DFT results

According to r2SCAN+rVV10, Zr on Mg's site in Mg3CdTe4 [P-43m] (an ordered alloy) has a nearest-neighbour Zr–Te distance, charge state +2 of 2.79 Å, a magnitude of the Zr displacement from its lattice site for defect charge +2 of 0.01 Å, a nearest-neighbour Zr–Te distance, charge state +1 of 2.85 Å, a magnitude of the Zr displacement from its lattice site for defect charge +1 of 0.01 Å, a nearest-neighbour Zr–Te distance, charge state 0 of 2.90 Å and a magnitude of the Zr displacement from its lattice site for defect charge 0 of 0.00 Å.